Simulation summary

According to HSE06, PbNbP2O8 [C2/m] (on the lattice of BaNbP2O8) (remark: doubtful: a missing or small moment may come from starting with too little spin, or none) has a calculated band gap of 0.00 eV.